DFT results

Q: What does r²SCAN give for Y2PtN2 in I4/mmm, no. 139?
A: The imaginary part of the dielectric constant due to interband transitions at 3 eV is 4.3 and the imaginary part of the dielectric constant due to interband transitions at 5 eV is 7.1.

Q: What does r²SCAN give for La2Y2Au3 in I2_13, no. 199?
A: The ⟨q_Bader⟩(La) is 1.34 e, the ⟨q_Bader⟩(Y) is 1.69 e and the ⟨q_Bader⟩(Au) is -2.02 e.

Task: estimate the r²SCAN+rVV10 result for TmLuS2Br2 in Pmm2, no. 25.
Answer: me* along a 0.39 m_e, electron effective mass along c 0.93 m_e and electron effective mass along b 1.4 m_e

Task: estimate the r²SCAN result for UO2(H3PO2)(H2PO2)2 in P2_12_12_1, no. 19.
Answer: per-atom electron population of the occupied P(3p) states 1.9, phosphorus 3p band centre (filled states only, valence band top at zero) -5.01 eV, per-atom electron population of the occupied O(2p) states 4.8 and oxygen 2p band centre (filled states only, valence band top at zero) -2.51 eV